## amorphous In-Ga oxide (In:Ga = 1:5), O atom (bonded to 3 Ga at 1.80 to 1.98 Å), defect-free, quenched sample 1
HSE06 on r2SCAN geometries results
remark: such values missed their lab check; a learned potential made the glass
quadrupole coupling C_Q of ¹⁷O: 5.50 MHz

## CH3O(a) → HCHO(a) + H(a) on the Ni(111) facet
harmonic transition-state theory on r2SCAN+rVV10//rev-vdW-DF2 results
remark: the same calculation in rev-vdW-DF2 missed its lab check on barriers
log10 of the forward rate constant in s⁻¹ (200 °C): 3.9
log10 of the forward rate constant in s⁻¹ (300 °C): 5.5
log10 of the forward rate constant in s⁻¹ (400 °C): 6.6
log10 of the backward rate constant in s⁻¹ (300 °C, per site at unit coverages): 8.1